Simulation summary

1. Ti4ON4 (I4/m, tetragonal): a learned potential, quasi-harmonic to first order, on a structure that the potential relaxed and DFT didn't thermal expansion along c at 300 K by a learned potential 5.4 10⁻⁶/K
2. NaCl-type scandium monoarsenide: a learned potential, quasi-harmonic to first order, on a structure that the potential relaxed and DFT didn't thermal expansion along c at 300 K by a learned potential 9.1 10⁻⁶/K